Simulation summary

We ran r2SCAN+rVV10 on RbCdInBi2 [P21/m] and found that its density is 6.74 g/cm³, its energy above competing phases is 6 meV/atom, its cohesive energy is 2.26 eV/atom and its states at Fermi level is 0.08 per eV per atom.

When strontium oxide (Sr4O3) [P4/nmm, #129] is calculated with r2SCAN, the density is 4.16 g/cm³, the energy above competing phases is 46 meV/atom, the cohesive energy is 4.75 eV/atom and the states at Fermi level is 0.10 per eV per atom.

When lanthanum zinc nickel sulfide (La2ZnNiS5) [Pnma, #62] is calculated with r2SCAN+rVV10, the density is 5.05 g/cm³, the energy above competing phases is 56 meV/atom and the cohesive energy is 5.06 eV/atom.

We ran r2SCAN+rVV10 on PI3 [P63] and found that its density is 4.33 g/cm³ and its cohesive energy is 2.03 eV/atom. When PI3 (P63) is measured, the density is 4.18 g/cm³ (hexagonal, X-ray density).

We ran r2SCAN on CaV4CoInSi [Pmma] (no spin) and found that its density is 5.63 g/cm³, its cohesive energy is 4.44 eV/atom and its states at Fermi level is 0.81 per eV per atom.

We ran r2SCAN+U on SrFe2SiO5 [C2/c] and found that its density is 3.69 g/cm³ and its energy above competing phases is 106 meV/atom.

We ran r2SCAN on titanium tungsten carbide (TiWC2) [P63/mmc, #194] and found that its density is 10.22 g/cm³, its energy above competing phases is 133 meV/atom, its cohesive energy is 7.45 eV/atom and its states at Fermi level is 0.22 per eV per atom.

We ran r2SCAN on LiTi2Fe2Rh4Sn3 [I4/mmm] and found that its density is 9.16 g/cm³, its energy above competing phases is 74 meV/atom, its cohesive energy is 4.83 eV/atom and its states at Fermi level is 0.32 per eV per atom.